Computed values

Antisite Sn on the P sublattice (Sn(P)) in tetragonal SnMgP₂ (I4̄2d, tetragonal) was studied in r2SCAN with HSE06 band edges, where its 0–0 transition energy for hole capture starting from charge state -1 equals 1.28 eV, its lattice reorganization energy λ (h⁺ capture, initial q = -1) equals 0.20 eV, its mean energy of the phonons coupled to hole capture by a centre of charge -1 equals 29 meV, its Huang–Rhys factor (lower bound) for hole capture in the -1 charge state equals 6.9, its classical nonradiative hole-trapping barrier (defect charge -1 before capture) equals 1.42 eV and its peak photon energy emitted if hole capture by the -1 charge state is radiative equals 1.08 eV. A H interstitial defect (Hᵢ) in hexagonal HfAg₂F₆ (P6̄2m, hexagonal) was studied in HSE06, where its (+/-) CTL above the VBM equals 3.53 eV and its (+/-) CTL below the CBM equals 1.04 eV. Within r2SCAN+rVV10 with HSE06 band edges, Eu at the Sb position in InSbS$_{3}$ (Pnma, #62) is found to have a number of unpaired electrons in the 0 charge state of 6 and a number of unpaired electrons in the -1 charge state of 7. Within r2SCAN+rVV10, a random mixed crystal of ZnSn₀.₆₂₅Ge₀.₃₇₅As₂ (I4̄2d, tetragonal) is found to have a formation energy per atom of -0.23 eV per atom.